- methylated amorphous SiO₂ with 2.8 Si-CH₃/nm² and 1.4 OH/nm² (model of SiOCH), tetrakis(dimethylamido)molybdenum adsorbed, 1.45 nm² cell: optB88-vdW//r2SCAN+rVV10 (remark: not checked against measurements; one patch of a glass that a learned potential made; the slab may have a lower form) molecular ΔE_ads (negative for binding) -1.14 eV